Simulation summary

When Cu2AgIn3 (space group Cmmm) is calculated with DFT (r2SCAN), the E_form is -0.03 eV/atom.